DFT results

r²SCAN+rVV10 gives a gain peak (mostly the O-H stretch of hydrogen-bonded OH bonded to Si) in the infrared difference spectrum (after less before, reacting groups only, field normal to the surface, 20 cm-1 line width) of the step Mg-O-H* + Hf(NMe2)4 → Mg-O-Hf(NMe2)3* + HNMe2 (earlier: MgCp2 binds at O-H and loses Cp as CpH, then H2O replaces the grafted group's Cp with OH, releasing CpH) on hydroxylated α-cristobalite SiO2(101) (single silanols, 4.9 OH/nm²) (computational cell 1.6 nm² in area) (remark: such values missed their lab check in r2SCAN+rVV10; other bonds also changed, which the equation doesn't show; the product may have lower forms) a harmonic vibrational frequency of 2782 cm^-1.